With DFT-HSE06, we obtain for an Ir dopant on an Al site (Ir_Al) in CuAu-ordered AlGaAs2 [P-4m2, no. 115] (atomically ordered alloy) a lowest stable charge of -1 e. With DFT-HSE06, we obtain for a Zn dopant on a Ti site (Zn_Ti) in cubic strontium titanate [Pm-3m, no. 221] a lowest stable charge of -2 e. Calculations on interstitial O (O_i) in BN (boron nitride) [F-43m, no. 216] with r2SCAN with HSE06 band edges (remark: a lower state may be missing; a charge may not be stable) yield a lowest stable charge of -2 e. Calculations on As on Nb's site in B-Nb2O5 [C2/c] with DD-RSH-CAM yield a lowest stable charge of -2 e. With DFT-HSE06, we obtain for interstitial Ni (Ni_i) in GeAsSe [Pnna, no. 52] (remark: a lower state may be missing; a further charge may be stable; this method missed its lab check) a lowest stable charge of 0.00 e. Calculations on interstitial Si (Si_i) in α-arsenic telluride with DFT-HSE06 (remark: a lower state may be missing; the guest may have taken a host atom's site; a further charge may be stable; this method missed its lab check) yield a lowest stable charge of 0.00 e. With DFT-HSE06, we obtain for interstitial Fe in Cu2O [Pn-3m] (remark: a lower state may be missing; a further charge may be stable; this method missed its lab check) a lowest stable charge of 0.00 e. With r2SCAN+rVV10 with HSE06 band edges, we obtain for interstitial Ru (Ru_i) in zinc-blende ZnTe (remark: a lower state may be missing; a charge may not be stable; a further charge may be stable) a lowest stable charge of -2 e. With DFT-HSE06, we obtain for interstitial W (W_i) in 3C-silicon carbide (remark: a lower state may be missing; this method missed its lab check) a lowest stable charge of 0.00 e. With DFT-HSE06, we obtain for a Cu dopant on a Si site (Cu_Si) in zinc-blende GeSi [F-43m, no. 216] (remark: a charge may not be stable; a lower state may be missing; a further charge may be stable; this method missed its lab check) a lowest stable charge of -2 e. With r2SCAN with HSE06 band edges, we obtain for interstitial Au (Au_i) in low quartz (silica) (remark: a lower state may be missing; a further charge may be stable) a lowest stable charge of -1 e. With DD-RSH-CAM, we obtain for interstitial As in 1T-HfS2 [P-3m1] (remark: a lower state may be missing; a further charge may be stable; this method missed its lab check) a lowest stable charge of -1 e.